Computed values

At the HSE06 level, the point defect Ag$_{Sc}^{×}$ (8-fold site) in AlCuAg$_2$Sc$_4$ (R$\bar{3}$m, no. 166) (32-atom cell) shows an electronic density of states near the Fermi level (within about 0.4 eV) of 0.548 states/eV per atom.